| compound | space group | system | functional | remark | result |
|---|---|---|---|---|---|
| SrLaMgAsO6 | R3 | - | r2SCAN | - | net moment 0.0 μB per atom |
| Y<sub>2</sub>Se<sub>3</sub> | Ia-3, No. 206 | - | r2SCAN | - | net moment 0.0 μB per atom |
| Ag2Au4Ga3Al3O12 | C2/m | no spin | HSE06 | - | calculated least direct gap 1.98 eV |
| ZnCdO<sub>2</sub> | Pna2<sub>1</sub>, No. 33 | - | a fit to the RPA's screening (on r²SCAN's bands) | - | inverse range of the screening 1.31 Å⁻¹ |
| In<sub>2</sub>PbO<sub>4</sub> | Fd-3m, No. 227 | - | r2SCAN | - | shear modulus 25 GPa; Young's modulus 72 GPa |
| Ba<sub>3</sub>Si<sub>4</sub>Te | Pnma, No. 62 | - | r2SCAN | - | energy of formation -0.8 eV per atom |
| Sn5V6O24 | P1 | - | r2SCAN | - | volume 16 Å³ per atom |
| Al4As2S3 | Cmc21 | - | r²SCAN+rVV10 | - | net moment 0.0 μB per atom |
| Dy<sub>15</sub>AsO<sub>24</sub> | R3, No. 146 | - | HSEsol | 4f moments left out | net moment 0.0 μB per atom |
| LaY2In3O9 | P63 | - | HSE06 | - | energy of formation -2.6 eV per atom |
| MoTeSe | P-3m1, No. 164 | - | rev-vdW-DF2 | - | density 7.32 g/cm³; energy above competing phases 27 meV/atom |
| CsSnI3 | P4/mbm | - | HSE06 | - | calculated least direct gap 0.71 eV |
| Ni<sub>4</sub>CaB | P6/mmm, No. 191 | - | PBEsol | - | bulk modulus 155 GPa |
| RhAcSi<sub>3</sub> | I4mm, No. 107 | (112) surface plane | r2SCAN | - | surface energy 1.2 J/m² |
| TaFeO<sub>4</sub> | P2/c, No. 13 | - | r²SCAN+U | - | energy of the cheapest swap of two unlike atoms 0.86 eV |
| Cu<sub>3</sub>NiW<sub>2</sub>Ti<sub>2</sub>Sc | I4mm, No. 107 | - | r²SCAN, from the Fermi surface | - | mean plasma frequency 3.54 eV |
| LiMn<sub>4</sub>P<sub>3</sub>O<sub>12</sub> | Pnma, No. 62 | - | r²SCAN+U | - | largest atomic moment 4.20 μB; magnetisation 0.00 T; lead of parallel spins over the best other order -14 meV per magnetic atom |
| Al<sub>2</sub>La<sub>2</sub>Si<sub>2</sub>As | R-3m, No. 166 | - | r²SCAN+rVV10 | - | density 4.61 g/cm³; cohesive energy 4.95 eV/atom; states at Fermi level 0.279 per eV per atom |
| La<sub>5</sub>Ba<sub>2</sub>As<sub>3</sub>S<sub>4</sub> | R-3m, No. 166 | - | r2SCAN | - | density 5.35 g/cm³; energy above competing phases 9 meV/atom; cohesive energy 5.34 eV/atom; states at Fermi level 0.28 per eV per atom |
| Ga8P8H3Cl3 | C2/m | - | r²SCAN+rVV10 | - | net moment 0.0 μB per atom |
| SbB<sub>3</sub>O<sub>6</sub> | R32, No. 155 | - | HSE06 | - | calculated least direct gap 5.99 eV; density 2.90 g/cm³ |
| W<sub>3</sub>Ba<sub>4</sub>O<sub>12</sub> | R-3m, No. 166 | - | r²SCAN+rVV10 | - | volume 14 Å³ per atom |
| cristobalite-type PON | I2<sub>1</sub>2<sub>1</sub>2<sub>1</sub>, No. 24 | - | r²SCAN+rVV10 | - | shear modulus 60 GPa; Young's modulus 135 GPa |
| Al<sub>2</sub>GaLiO<sub>2</sub>N<sub>2</sub> | P2<sub>1</sub>, No. 4 | - | r2SCAN | no self-trapped carrier was found | hole self-trapping energy 0.00 eV |
| Mg<sub>4</sub>Y<sub>4</sub>Nd<sub>8</sub>O<sub>20</sub>BrCl<sub>3</sub> | P1, No. 1 | - | r²SCAN+rVV10 | - | bulk modulus 91 GPa |
| LaSb<sub>3</sub>S<sub>6</sub> | P2<sub>1</sub>/m, No. 11 | - | HSE06 | - | calculated least direct gap 1.61 eV |
| TiHfCa<sub>2</sub>O<sub>6</sub> | Pc, No. 7 | - | HSE06 | - | calculated band gap 4.4 eV |
| orthorhombic GeS | Pnma | interstitial H | r²SCAN+rVV10, against HSE06's band edges | - | formation energy of interstitial H⁺ at the valence-band top 0.57 eV |
| ReTe<sub>2</sub> | P-1, No. 2 | - | r²SCAN+rVV10 | - | bulk modulus 44 GPa |
| CsCuSc2Se4 | Cmcm | - | r²SCAN+rVV10 | - | volume 24 Å³ per atom |
| SbO<sub>5</sub>As | P2<sub>1</sub>2<sub>1</sub>2<sub>1</sub>, No. 19 | - | r²SCAN+rVV10, averaged at 300 K | - | mean hole mass 7.37 mₑ |
| Sc<sub>4</sub>Sb<sub>2</sub>N<sub>3</sub> | P-3m1, No. 164 | - | r2SCAN | - | net moment 0.0 μB per atom |